## tetragonal BiNd2O2 (space group I4/mmm)
DFT-PBEsol results
remark: 4f moments left out
net spin moment: 0.00 μB/atom

## orthorhombic CoSbTe (space group Pmn2_1)
DFT (r2SCAN) results
net spin moment: 0.00 μB/atom

## TaOBr3 (space group P21/m)
DFT-PBEsol results
net spin moment: 0.00 μB/atom

## trigonal Lu5N4Y (space group P-3m1)
DFT (r2SCAN) results
remark: the magnetic order is undecided
net spin moment: 0.11 μB/atom

## LiBe2AlSe4 (space group I-4)
DFT (r2SCAN) results
net spin moment: 0.00 μB/atom

## orthorhombic BaGaNO (space group Pbca)
DFT (r2SCAN) results
net spin moment: 0.00 μB/atom

## monoclinic O4PtTi (space group P2_1/m)
DFT (r2SCAN) results
net spin moment: 0.00 μB/atom

## orthorhombic BeCN2 (space group Cmc2_1)
hybrid DFT (HSE06) results
net spin moment: 0.00 μB/atom

## hexagonal La7Pt3 (space group P6_3mc)
DFT (r2SCAN) results
net spin moment: 0.00 μB/atom

## trigonal BiCuTe2 (space group P3m1)
hybrid DFT (HSE06) results
net spin moment: 0.00 μB/atom

## hexagonal Ag5Ca (space group P6/mmm)
DFT (r2SCAN) results
net spin moment: 0.00 μB/atom

## NbBO4 (space group I41/amd)
r2SCAN+rVV10 results
net spin moment: 0.00 μB/atom

## ScMoReC3 (space group P63mc)
DFT (r2SCAN) results
net spin moment: 0.00 μB/atom

## tetragonal Ga5SbTe2 (space group I-42m)
r2SCAN+rVV10 results
net spin moment: 0.00 μB/atom

## orthorhombic B6GaMg (space group Cmce)
r2SCAN+rVV10 results
net spin moment: 0.00 μB/atom

## monoclinic BiC2CsO6 (space group P2_1)
rev-vdW-DF2 results
net spin moment: 0.00 μB/atom

## trigonal C4Nb5O2 (space group P-3m1)
DFT (r2SCAN) results
net spin moment: 0.00 μB/atom

## rhombohedral H2S2Sc3 (space group R-3m)
DFT (r2SCAN) results
net spin moment: 0.00 μB/atom

## CaPr3Te4 (space group Pm-3m)
r2SCAN+rVV10 results
remark: 4f moments left out
net spin moment: 0.00 μB/atom

## monoclinic Cs2N4ReSm (space group P2_1/m)
DFT (r2SCAN) results
remark: 4f moments left out
net spin moment: 0.00 μB/atom

## Na3Se4 (space group C2)
r2SCAN+rVV10 results
net spin moment: 0.00 μB/atom

## CsCuO (space group Ibca)
r2SCAN+U results
net spin moment: 0.00 μB/atom

## ilmenite-type O3SnTi
r2SCANh results
net spin moment: 0.00 μB/atom

## monoclinic Al4H3LiO8 (space group Cm)
DFT (r2SCAN) results
net spin moment: 0.00 μB/atom